Computed values

crystal  symmetry  system  theory  remark  result
ZnNi2SbO6  R3  -  r²SCAN  -  incompressibility 186 GPa
Ni2Te  P-3m1  -  LDA  -  shear modulus μ 17 GPa; elastic modulus 48 GPa
zinc-blende gallium arsenide  -  -  a search for surface states (r2SCAN)  -  calculated in-gap extent of unoccupied surface states below the bulk CBM 0.00 eV; calculated energy by which filled surface states extend into the bandgap 0.00 eV; calculated total extent of surface states into the band gap 0.00 eV
KPrMo2O8  I-4  -  HSE  4f levels left out  calculated energy band gap 4.85 eV
Ce3GaC(211)  Pm-3m  -  r²SCAN  perhaps lowered by a distortion  surface formation energy 1.08 J m⁻²
K2SeO4  Pnma  -  r2SCAN+rVV10  -  incompressibility 33 GPa
Zr4Sn2CN  Pmma  -  r²SCAN  -  V/N 17.7 Å^3/atom
Sc5ZrN4(100)  C2/m  -  BEEF-vdW, on RPBE's structures  -  energy of adsorption Ead of oxygen at the BEEF-vdW level -4.08 eV
FeCo2Sn3  Cmmm  -  r²SCAN  -  elongation of the Wulff shape 1.05; equilibrium crystal shape (ECS) flatness 1.032; proportion of the equilibrium particle surface occupied by the dominant facet type 34 %; surface energy weighted by Wulff facet area fractions 1.04 J m⁻²; E_f of a 5 nm nanoparticle 0.204 eV/atom; sphericity of the Wulff shape 0.93
TlIn3S5(100)  C2/m  -  r²SCAN  perhaps lowered by a distortion  surface formation energy 0.30 J m⁻²
BaSr5O6  C2/m  neutral O vacancy, O-rich conditions  r²SCAN  -  energy of formation 6.80 eV
Co5Ni7  P4/mmm  -  r²SCAN  -  shear modulus μ 78 GPa; elastic modulus 209 GPa